Simulation summary

LAK on r²SCAN geometries run on a-InGaZnO4 obtained at a quenching rate of 3 K ps⁻¹, In atom (bonded to 5 O at 2.06 to 2.45 Å), pristine, quenched model 4 (remark: such values missed their lab check, which had only other elements; a learned potential made the glass) finished: C_Q(¹¹⁵In) = 291 MHz
PBE0-D3(BJ) run on gas-phase reaction SnMe3(NEtMe) → SnHMe3 + MeN=CHMe (remark: not checked against measurements) finished: enthalpy of activation at 298 K (one step) = 234.5 kJ/mol, activation entropy ΔS‡ at T = 298 K and p = 1 bar for a single step = -6 J/(mol K)
HSE06 run on C in place of O in the a-Ta2O5 stack between TiN(001) electrodes, with an added 5.2 O/nm², at interface 1 in the electrode's terminating plane, bound to 1 Ta + 1 Ti, defect density 8.6×10¹³ per cm² (remark: one site in one model; the defect moves or rebonds away from this site; includes a wider rearrangement of the stack; not checked against measurements) finished: formation energy at the electrode Fermi level, referenced to graphite and molecular O2 = 5.89 eV
LDA run on polar Pca2₁ phase of ZrO2 with 12.5 cat.% Al and 12.5 cat.% Ta, stress-free, one Zr24Al4Ta4O64 SQS, monodomain, 1 = long axis, 3 = polarization direction with fluorite as the nonpolar reference (remark: not checked against measurements) finished: C44 = 60 GPa, C55 = 65 GPa, C66 = 103 GPa